r2SCAN predicts that CoLa2NaO6 (P2_1/c) has a shear modulus of 47 GPa and a Young's modulus of 124 GPa.
r2SCAN gives PdHf7O16 (P1) a shear modulus of 99 GPa and a Young's modulus of 260 GPa.